PET-OMat-S (machine-learned potential) gives Zr2GeSi3N8 (R-3m) a Debye temperature derived from elastic moduli of 556.4 K. MACE-MPA-0 (machine-learned potential) predicts that Zn4SSeTe2 (Pmm2) has a Debye temperature derived from elastic moduli of 240.6 K.